When AlBr<sub>2</sub>I(ads) → AlBrI(ads) + Br(ads) on Al-terminated Al<sub>3</sub>Ta(110) is calculated with RPBE//rev-vdW-DF2, the activation barrier from the adsorbed reactant is 0.29 eV and the energy of the transition state relative to the gas-phase reactant is -1.24 eV. We ran rev-vdW-DF2 on the reaction Ir(MeCp)(chd)* → Ir(cyclo[CH2CHCHCHCHCH])(MeCp)* + H* on Ir(111) precovered with 5.0 O per nm² (1.61 nm² cell, chd: 1,3-cyclohexadiene) (remark: this method missed its lab check on clean surfaces' barriers) and found that its activation barrier from the adsorbed reactant is 0.39 eV and its energy of the transition state less that on the clean surface, both relative to the gas is -0.30 eV. When cyclo[CH(CH<sub>2</sub>CH<sub>3</sub>)CH<sub>2</sub>CH<sub>2</sub>CH<sub>2</sub>CH<sub>2</sub>CH<sub>2</sub>]_ads → cyclo[C(CH<sub>2</sub>CH<sub>3</sub>)CH<sub>2</sub>CH<sub>2</sub>CH<sub>2</sub>CH<sub>2</sub>CH<sub>2</sub>]_ads + H_ads at the ruthenium (0001) surface is calculated with rev-vdW-DF2 (remark: this method missed its lab check), the activation barrier from the adsorbed reactant is 0.93 eV and the energy of the transition state relative to the gas-phase reactant is 0.01 eV. We ran r²SCAN+rVV10//rev-vdW-DF2 on the dissociation of adsorbed CH<sub>3</sub>C(O)CHC(CH<sub>2</sub>)O into adsorbed CH<sub>3</sub>CCHC(CH<sub>2</sub>)O and O on the Ni/Si-terminated NiSi(111) surface (remark: the same calculation in rev-vdW-DF2 missed its lab check; the barrier may be far too high, as the path may not begin at the reactant's lowest pose) and found that its activation barrier from the adsorbed reactant is 0.78 eV. When the reaction Ti(N(CH3)2)2* → Ti(N(CH3)2)* + N(CH3)2* on Si-terminated C49-TiSi2(021) (axes a < c < b) is calculated with RPBE//rev-vdW-DF2, the activation barrier from the adsorbed reactant is 0.04 eV. When the reaction Cu(acac)2* → Cu(CH3C(O)CHC(CH2)O)(acac)* + H* on Al-terminated θ-CuAl2(001) (acac: acetylacetonate) is calculated with rev-vdW-DF2 (remark: this method missed its lab check; a bond is so stretched that an adsorbate may be little more than its pieces; it probably has a faster way to split), the activation barrier from the adsorbed reactant is 0.91 eV. We ran optB88-vdW//rev-vdW-DF2 on the reaction WOF3* → WOF2* + F* on W(110) (remark: the same calculation in rev-vdW-DF2 missed its lab check) and found that its activation barrier from the adsorbed reactant is 0.77 eV. We ran rev-vdW-DF2 on the surface reaction CH<sub>3</sub>CH_ads → CH<sub>3</sub>_ads + CH_ads at the Al/Sc-terminated (111) surface of Al<sub>3</sub>Sc (remark: this method missed its lab check) and found that its activation barrier from the adsorbed reactant is 1.86 eV. When *C<sub>2</sub>H<sub>5</sub> → *CH<sub>3</sub>CH + *H on t-WSi<sub>2</sub>(112) (tetragonal phase, Si-terminated) is calculated with rev-vdW-DF2 (remark: this method missed its lab check; the barrier may be too low, as DFT didn't follow the whole path), the activation barrier from the adsorbed reactant is 1.53 eV. We ran RPBE//rev-vdW-DF2 on the reaction MoH2Cp2* → MoH2(cyclo[CCHCHCHCH])(Cp)* + H* on Mo(110) precovered with 4.6 H per nm² (slab area 1.75 × 10⁻¹⁴ cm² per cell) and found that its activation barrier from the adsorbed reactant is 1.06 eV and its energy of the transition state relative to the gas-phase reactant is -1.19 eV. When the elementary step PF<sub>3</sub>* + * → PF<sub>2</sub>* + F* on Rh(111) is calculated with r²SCAN+rVV10//rev-vdW-DF2 (remark: the same calculation in rev-vdW-DF2 missed its lab check; the slab's lower magnetic state isn't used), the activation barrier from the adsorbed reactant is 1.05 eV and the energy of the transition state relative to the gas-phase reactant is -1.23 eV. When SiH<sub>3</sub>Br(ads) → SiH<sub>3</sub>(ads) + Br(ads) on Si-terminated Mo<sub>5</sub>Si<sub>3</sub>(110) is calculated with r²SCAN+rVV10//rev-vdW-DF2 (remark: the same calculation in rev-vdW-DF2 missed its lab check; the barrier may be too low, as DFT didn't follow the whole path; it probably has a faster way to split), the activation barrier from the adsorbed reactant is 0.65 eV and the energy of the transition state relative to the gas-phase reactant is -0.83 eV. When the reaction SiI2CH2CHCH2* → CH2CHCH2* + SiI2* on Si-terminated MnP-type RhSi(011) (axes b < a < c) is calculated with r²SCAN+rVV10//rev-vdW-DF2 (remark: the same calculation in rev-vdW-DF2 missed its lab check; the barrier may be far too high, as the path may not begin at the reactant's lowest pose), the activation barrier from the adsorbed reactant is 0.75 eV. When cyclo[CCCH<sub>2</sub>CHCHCHCHCH]* → cyclo[CCCH<sub>2</sub>CHCHCCHCH]* + H* on Al/Ir-terminated IrAl(110) is calculated with rev-vdW-DF2 (remark: this method missed its lab check), the activation barrier from the adsorbed reactant is 1.39 eV. When the reaction Al(dmap)Cl* → Al(dmap)* + Cl* on Al/Ni-terminated NiAl(110) (dmap: 1-dimethylamino-2-propoxide) is calculated with rev-vdW-DF2 (remark: this method missed its lab check; the top lies below the separated reactants or products), the activation barrier from the adsorbed reactant is 0.66 eV. When NH<sub>2</sub>NH(ads) → NH<sub>2</sub>(ads) + NH(ads) on ε-TaN(10-11) (N termination) is calculated with rev-vdW-DF2 (remark: this method missed its lab check), the activation barrier from the adsorbed reactant is 0.32 eV. We ran RPBE//rev-vdW-DF2 on SiCl<sub>2</sub>N(CH<sub>3</sub>)<sub>2</sub>(a) → SiClN(CH<sub>3</sub>)<sub>2</sub>(a) + Cl(a) on the (110) face of CsCl-prototype RuSi terminated by both Ru and Si and found that its activation barrier from the adsorbed reactant is 0.59 eV. We ran r²SCAN+rVV10//rev-vdW-DF2 on the reaction SiH3Cl* → SiH2Cl* + H* on Si-terminated CoSi2(111) precovered with 5.4 SiCl per nm² (slab area 1.12 × 10⁻¹⁴ cm² per cell) (remark: the same calculation in rev-vdW-DF2 missed its lab check on clean surfaces' barriers; DFT didn't follow the whole path) and found that its activation barrier from the adsorbed reactant is 0.59 eV and its reverse activation barrier from the separately adsorbed products is 1.55 eV. We ran r²SCAN+rVV10//rev-vdW-DF2 on the reaction HMe-amd* → Me-amd* + H* on Co/Si-terminated CoSi(100) (HMe-amd: N,N'-dimethylacetamidine, Me-amd: N,N'-dimethylacetamidinate) (remark: the same calculation in rev-vdW-DF2 missed its lab check; the slab's lower magnetic state isn't used) and found that its activation barrier from the adsorbed reactant is 0.66 eV and its energy of the transition state relative to the gas-phase reactant is -1.50 eV. We ran rev-vdW-DF2 on CH<sub>3</sub>C(CH)OH(ads) → CH<sub>3</sub>C(CH)O(ads) + H(ads) on Al-terminated RuAl(100) (remark: this method missed its lab check) and found that its activation barrier from the adsorbed reactant is 0.38 eV. We ran RPBE//rev-vdW-DF2 on the surface reaction Co(CH<sub>2</sub>CHCH<sub>2</sub>)(CO)_ads → Co(CH<sub>2</sub>CHCH<sub>2</sub>)_ads + CO_ads at the Al/Co-terminated (110) surface of CoAl (remark: the program warned about an electronic state) and found that its activation barrier from the adsorbed reactant is 0.05 eV. When CH<sub>2</sub>NH(ads) → CH<sub>2</sub>N(ads) + H(ads) on Si-terminated Mo<sub>3</sub>Si(110) is calculated with optB88-vdW//rev-vdW-DF2 (remark: the same calculation in rev-vdW-DF2 missed its lab check), the activation barrier from the adsorbed reactant is 1.34 eV and the energy of the transition state relative to the gas-phase reactant is -0.32 eV. We ran RPBE//rev-vdW-DF2 on the reaction NH* → H* + N* on Mo/Si-terminated tetragonal MoSi2(110) and found that its activation barrier from the adsorbed reactant is 1.44 eV. We ran optB88-vdW//rev-vdW-DF2 on the reaction CHCHCCHC* → CCHCCHC* + H* on Ni(111) (remark: the same calculation in rev-vdW-DF2 missed its lab check) and found that its activation barrier from the adsorbed reactant is 0.81 eV.